HfSSe (P3m1) was studied in r2SCAN+rVV10, where its E_form equals -1.67 eV/atom.